First-principles data

## bare (100)-oriented TiN surface, ordered monolayer of the sulfonic acid C18H38O3S (R-SO3H → RSO3* + ½ H2, R = octadecyl)
rev-vdW-DF2 results
remark: not checked against measurements; a small difference, which magnifies errors
differential reaction energy per molecule from 3.20 to 3.74 molecules/nm² (negative = favorable): -3.3 eV
differential reaction energy per molecule from 3.74 to 4.48 molecules/nm² (negative = favorable): -4.8 eV

## pristine Pt(111), ordered monolayer of the amine C12H27N (R-NH2 → RNH2*, R = dodecyl)
rev-vdW-DF2 results
remark: not checked against measurements; a small difference, which magnifies errors
differential reaction energy per molecule from 3.75 to 4.28 molecules/nm² (negative = favorable): -0.9 eV
differential reaction energy per molecule from 4.28 to 5.00 molecules/nm² (negative = favorable): -1.3 eV

## bare (110)-oriented NiAl surface, ordered monolayer of the carboxylic acid C11H5F17O2 (R-COOH → RCOO* + ½ H2, R = 1H,1H,2H,2H-perfluorodecyl)
optB88-vdW on rev-vdW-DF2 geometries results
remark: not checked against measurements; a small difference, which magnifies errors
differential reaction energy per molecule from 2.47 to 2.89 molecules/nm² (negative = favorable): -3.6 eV
differential reaction energy per molecule from 2.89 to 3.46 molecules/nm² (negative = favorable): -2.8 eV

## pristine Cu(110), ordered monolayer of the phosphonic acid C8H19O3P (R-PO(OH)2 → RPO3H* + ½ H2, R = octyl)
optB88-vdW on rev-vdW-DF2 geometries results
remark: not checked against measurements; a thicker slab binds a little more weakly; a small difference, which magnifies errors
differential reaction energy per molecule from 3.19 to 3.72 molecules/nm² (negative = favorable): -4.1 eV
differential reaction energy per molecule from 3.72 to 4.46 molecules/nm² (negative = favorable): -3.4 eV

## bare (110)-oriented RuO2 surface, ordered monolayer of the sulfonic acid C8H18O3S (R-SO3H → RSO3* + H*, R = octyl, H* on a surface anion)
optB88-vdW on rev-vdW-DF2 geometries results
remark: not checked against measurements; r2SCAN+rVV10's magnetism here may be an artefact; a small difference, which magnifies errors; at one density or more, without spin, though the layer may be magnetic
differential reaction energy per molecule from 2.55 to 3.40 molecules/nm² (negative = favorable): -2.0 eV

## bare Al(111), ordered monolayer of the phosphonic acid C10H6F17O3P (R-PO(OH)2 → RPO3H* + ½ H2, R = 1H,1H,2H,2H-perfluorodecyl)
BEEF-vdW on rev-vdW-DF2 geometries results
remark: not checked against measurements; a thicker slab binds a little more weakly; a small difference, which magnifies errors
differential reaction energy per molecule from 2.42 to 2.90 molecules/nm² (negative = favorable): -3.3 eV
differential reaction energy per molecule from 2.90 to 3.63 molecules/nm² (negative = favorable): -2.3 eV

## bare (100)-oriented TiC surface, ordered monolayer of the amine C8H19N (R-NH2 → RNH2*, R = octyl)
r2SCAN+rVV10 on rev-vdW-DF2 geometries results
remark: not checked against measurements; a small difference, which magnifies errors
differential reaction energy per molecule from 3.57 to 4.29 molecules/nm² (negative = favorable): -1.0 eV
differential reaction energy per molecule from 4.29 to 5.36 molecules/nm² (negative = favorable): -1.3 eV

## bare Ag(111), ordered monolayer of the carboxylic acid C7HF5O2 (R-COOH → RCOO* + ½ H2, R = pentafluorophenyl)
optB88-vdW on rev-vdW-DF2 geometries results
remark: not checked against measurements; a small difference, which magnifies errors
differential reaction energy per molecule from 2.78 to 3.47 molecules/nm² (negative = favorable): -1.5 eV
differential reaction energy per molecule from 3.47 to 3.97 molecules/nm² (negative = favorable): -1.4 eV

## bare (0001)-oriented α-Al2O3 substrate, ordered monolayer of the phosphonic acid C11H26NO3P (R-PO(OH)2 → RPO3H* + H*, R = 11-aminoundecyl, H* on a surface anion)
BEEF-vdW on rev-vdW-DF2 geometries results
remark: not checked against measurements; a small difference, which magnifies errors; at one density or more, protons moved, so the layer isn't quite the equation's product; at one density or more, includes a rearrangement of the surface
differential reaction energy per molecule from 2.56 to 3.41 molecules/nm² (negative = favorable): -2.1 eV
differential reaction energy per molecule from 3.41 to 5.11 molecules/nm² (negative = favorable): -2.1 eV

## uncoated rutile-phase TiO2(110), ordered monolayer of the thiol C11H24S (R-SH → RS* + H*, R = undecyl, H* on a surface anion)
rev-vdW-DF2 results
remark: not checked against measurements; sensitive to the slab's thickness; a small difference, which magnifies errors; at one density or more, not every molecule is bonded to the surface; at one density or more, protons moved, so the layer isn't quite the equation's product
differential reaction energy per molecule from 3.49 to 5.23 molecules/nm² (negative = favorable): -1.2 eV

## uncoated rutile-phase SnO2(110), ordered monolayer of the alcohol C8H18O (R-OH → RO* + H*, R = octyl, H* on a surface anion)
rev-vdW-DF2 results
remark: not checked against measurements; sensitive to the slab's thickness; a small difference, which magnifies errors; at one density or more, protons moved, so the layer isn't quite the equation's product
differential reaction energy per molecule from 3.11 to 4.66 molecules/nm² (negative = favorable): -1.1 eV

## pristine Nb(110), ordered monolayer of the carboxylic acid C5H10O2 (R-COOH → RCOO* + ½ H2, R = butyl)
optB88-vdW on rev-vdW-DF2 geometries results
remark: not checked against measurements; a small difference, which magnifies errors; at one density or more, a carboxylate has bent over, and binds through its carbon too
differential reaction energy per molecule from 3.72 to 4.34 molecules/nm² (negative = favorable): -3.1 eV
differential reaction energy per molecule from 4.34 to 5.21 molecules/nm² (negative = favorable): -2.8 eV

## bare hexagonal La2O3(0001), ordered monolayer of the sulfonic acid C8H18O3S (R-SO3H → RSO3* + H*, R = octyl, H* on a surface anion)
r2SCAN+rVV10 on rev-vdW-DF2 geometries results
remark: not checked against measurements; a small difference, which magnifies errors; at one density or more, includes a rearrangement of the surface
differential reaction energy per molecule from 2.99 to 3.74 molecules/nm² (negative = favorable): -3.4 eV
differential reaction energy per molecule from 3.74 to 4.99 molecules/nm² (negative = favorable): -0.9 eV

## Si(111), with one OH on each top Si atom, ordered monolayer of the silanetriol C12H28O3Si (O-H* + R-Si(OH)3 → O-Si(OH)2R* + H2O, R = dodecyl)
r2SCAN+rVV10 on rev-vdW-DF2 geometries results
remark: not checked against measurements; the silanes aren't cross-linked; a small difference, which magnifies errors
differential reaction energy per molecule from 3.13 to 3.91 molecules/nm² (negative = favorable): -1.4 eV

## clean wurtzite ZnO(10-10), ordered monolayer of the thiol C11H22S (R-SH → RS* + H*, R = undec-10-enyl, H* on a surface anion)
rev-vdW-DF2 results
remark: not checked against measurements; a small difference, which magnifies errors
differential reaction energy per molecule from 2.98 to 3.98 molecules/nm² (negative = favorable): -2.4 eV
differential reaction energy per molecule from 3.98 to 4.47 molecules/nm² (negative = favorable): -1.9 eV

## bare Ir(111), ordered monolayer of the phosphonic acid C6H7O3P (R-PO(OH)2 → RPO3* + H2, R = phenyl)
rev-vdW-DF2 results
remark: not checked against measurements; a thicker slab probably binds a little more strongly; a small difference, which magnifies errors
differential reaction energy per molecule from 3.93 to 4.49 molecules/nm² (negative = favorable): -1.5 eV
differential reaction energy per molecule from 4.49 to 5.24 molecules/nm² (negative = favorable): -1.7 eV